Computed values

ordered GaTe$_{0.25}$S$_{0.75}$ [No. 12] (P1 ordering, 50% unlike pairs) was studied in rev-vdW-DF2, where its enthalpy of formation equals -0.61 eV/atom.
TaCo$_3$Al$_2$ [No. 123] was studied in GGA-PBEsol, where its elastic modulus C$_{33}$ equals 337.4 GPa, its elastic modulus C$_{44}$ equals 135.5 GPa, its Voigt-Reuss-Hill Poisson ratio ν$_{VRH}$ equals 0.272, its speed of sound (longitudinal, polycrystalline) equals 6.191 km/s, its polycrystalline shear wave velocity equals 3.467 km/s and its Debye temperature from elastic constants equals 501.2 K.
PbCd$_2$SnS$_4$ [No. 47] was studied in SevenNet-l3i5 (machine-learned potential), where its enthalpy of formation equals -0.46 eV/atom.
EuNiSnGe$_2$ [No. 107] (keeping the CaNiSnGe$_2$ lattice) was studied in r²SCAN, where its density of states within about 0.2 eV of the Fermi energy equals 0.464 states/eV per atom, its spin polarisation in the vicinity of the Fermi level equals 32.77 % and its largest atomic spin magnetic moment equals 6.483 μ_B.
Within GGA-PBEsol, Hf$_2$TaW$_6$ [No. 12] is found to have a frequency of the lowest Γ-point optical mode (negative values denote imaginary frequencies) of 115.5 1/cm.
Within mBEEF, TiO [No. 225] is found to have a calculated band-gap energy of 0.00 eV.
CuAl8 [I4/mmm] was studied in HSE, where its volume per atom equals 15.7 Å³/atom.
BaMgC$_2$N$_4$ [No. 166] was studied in GGA-PBEsol, where its elastic modulus C$_{11}$ equals 57.72 GPa, its elastic modulus C$_{12}$ equals 48.54 GPa, its elastic modulus C$_{13}$ equals 58.31 GPa, its elastic modulus C$_{33}$ equals 231.5 GPa and its elastic modulus C$_{44}$ equals 6.20 GPa.
Within r²SCAN, SrY$_2$S$_3$ [No. 164] (P3m1 ordering, 33% unlike pairs) is found to have a volume per atom of 22.8 Å³/atom.
Y$_3$Sb$_2$Se [No. 71] was studied in r²SCAN, where its density of states within about 0.2 eV of the Fermi energy equals 0.286 states/eV per atom, its Hill shear modulus equals 43.25 GPa, its modulus of elasticity (Hill average) equals 107.2 GPa, its Voigt-Reuss-Hill Poisson ratio ν$_{VRH}$ equals 0.240, its speed of sound (longitudinal, polycrystalline) equals 4.654 km/s and its polycrystalline shear wave velocity equals 2.723 km/s.
PbMg$_2$Zn$_2$SeTe$_4$ [No. 8] was studied in optPBE-vdW (remark: doubtful: it includes the strain energy of another functional's geometry), where its enthalpy of formation equals -0.66 eV/atom.
Within PET-MAD-S 1.6+D3(BJ) (machine-learned potential), HgCd$_3$Se$_2$Te$_2$ [No. 156] is found to have a volume per atom of 31.5 Å³/atom.